| Compound | Case | Method | Remark | Initial-state Zn 1s binding-energy shift (relative to its element's mean in the defect-free film) [eV] | Initial-state Zn 1s binding-energy shift (relative to the same atom without the defect) [eV] |
|---|---|---|---|---|---|
| amorphous InGaZnO4 | Zn atom (bonded to 4 O; 3.76 Å from the defect) at interstitial H (charge -1; as H on metal; nearest metals In at 1.9 Å, In at 1.9 Å, Ga at 2.8 Å, Ga at 2.8 Å and Zn at 3.2 Å) | r²SCAN | not checked against measurements; a learned potential made the glass; usually not the lowest form at this charge; includes a lasting rearrangement of the glass; without the cell's charged background, about 0.2 eV higher per unit of positive charge; with the core hole its sign may differ | 0.21 | -0.25 |
| amorphous In-Zn oxide (In:Zn = 1:1) | Zn atom (bonded to 4 O; 3.98 Å from the defect) at an O vacancy (charge +2; the missing O was bonded to 1 In and 3 Zn; nearest metals Zn at 2.0 Å, Zn at 2.2 Å, Zn at 2.5 Å, In at 2.6 Å and Zn at 3.4 Å) | r²SCAN | not checked against measurements; a learned potential made the glass; without the cell's charged background, about 0.2 eV higher per unit of positive charge; with the core hole its sign may differ | 0.32 | 0.41 |
| amorphous InGaZnO_x (In/Ga/Zn molar ratio 1/3/2) | Zn atom (bonded to 4 O; to 5 O without the defect; 2.26 Å from the defect) at an O vacancy holding one H (charge +1; as H on metal; the missing O was bonded to 1 Ga and 3 Zn; nearest metals Ga at 1.7 Å, Zn at 2.1 Å, Zn at 2.1 Å, Zn at 2.3 Å and Ga at 3.0 Å) | r²SCAN | not checked against measurements; a learned potential made the glass; without the cell's charged background, about 0.2 eV higher per unit of positive charge; with the core hole its sign may differ | 0.67 | 0.83 |
| amorphous InGaZnO_x (In/Ga/Zn molar ratio 2/1/1) | Zn atom (bonded to 4 O; 3.96 Å from the defect) at interstitial H (charge +1; as a hydroxyl; nearest metals Zn at 2.3 Å, Ga at 2.4 Å, Zn at 2.9 Å, Zn at 3.0 Å and In at 3.0 Å) | r²SCAN | not checked against measurements; a learned potential made the glass; the structure isn't a minimum in HSE06; without the cell's charged background, about 0.2 eV higher per unit of positive charge; with the core hole its sign may differ | -0.50 | -0.03 |
| amorphous InGaZnO_x (In/Ga/Zn molar ratio 4/2/3) | Zn atom (bonded to 5 O; 3.91 Å from the defect) at an O vacancy (charge 0; the missing O was bonded to 1 In, 1 Ga and 2 Zn; nearest metals Ga at 1.7 Å, Zn at 1.9 Å, Zn at 2.0 Å, In at 2.9 Å and Ga at 3.2 Å) | r²SCAN | not checked against measurements; a learned potential made the glass; with the core hole its sign may differ | 0.12 | 0.02 |
| amorphous In-Zn oxide (In:Zn = 1:3) | Zn atom (bonded to 4 O; 3.95 Å from the defect) at an O vacancy (charge +2; the missing O was bonded to 2 In and 2 Zn; nearest metals In at 2.2 Å, Zn at 2.5 Å, Zn at 2.5 Å, In at 2.7 Å and In at 3.2 Å) | r²SCAN | not checked against measurements; a learned potential made the glass; without the cell's charged background, about 0.2 eV higher per unit of positive charge; with the core hole its sign may differ | 0.08 | 0.11 |
| amorphous In-Ga-Zn oxide (In:Ga:Zn = 3:1:1) | Zn atom (bonded to 5 O; 2.21 Å from the defect) at an O vacancy (charge +2; the missing O was bonded to 2 In and 2 Zn; nearest metals Zn at 2.2 Å, In at 2.4 Å, In at 2.5 Å, Zn at 2.7 Å and Ga at 3.4 Å) | r²SCAN | not checked against measurements; a learned potential made the glass; without the cell's charged background, about 0.2 eV higher per unit of positive charge; with the core hole its sign may differ | 0.53 | 0.32 |
| amorphous In-Ga-Zn oxide (In:Ga:Zn = 1:3:6) | Zn atom (neighbours O at 1.89, 1.90 and 1.98 Å; nearest metal Ga at 2.71 Å; 2.4 Å from the defect) at an O vacancy (charge +2; the missing O was bonded to 1 Ga and 3 Zn; nearest metals Zn at 1.9 Å, Zn at 2.4 Å, Ga at 2.8 Å, Zn at 3.0 Å and Zn at 3.1 Å) | r²SCAN | not checked against measurements; a learned potential made the glass; without the cell's charged background, about 0.2 eV higher per unit of positive charge; with the core hole its sign may differ | 0.68 | 0.79 |
| amorphous InGaZnO_x (In/Ga/Zn molar ratio 1/1/2) | Zn atom (bonded to 4 O; 3.92 Å from the defect) at an O vacancy (charge 0; the missing O was bonded to 2 In and 2 Zn; nearest metals Zn at 1.7 Å, In at 1.8 Å, In at 2.5 Å, Zn at 2.6 Å and Zn at 3.5 Å) | r²SCAN | not checked against measurements; a learned potential made the glass; with the core hole its sign may differ | -0.30 | -0.20 |
| amorphous InGaZnO_x (In/Ga/Zn molar ratio 5/1/3) | Zn atom (bonded to 4 O; 2.80 Å from the defect) at interstitial H (charge -1; as H on metal; nearest metals In at 1.8 Å, Ga at 2.0 Å, Ga at 2.6 Å, Zn at 2.8 Å and In at 3.4 Å) | r²SCAN | not checked against measurements; a learned potential made the glass; usually not the lowest form at this charge; without the cell's charged background, about 0.2 eV higher per unit of positive charge; with the core hole its sign may differ | 0.22 | -0.08 |